Calculated properties

- In$_{3}$GaNAs$_{3}$ in Cm, No. 8: PET-OMat-S (machine-learned potential) (remark: without LO-TO splitting) highest phonon wavenumber at q = 0 (without LO–TO splitting) 481 cm-1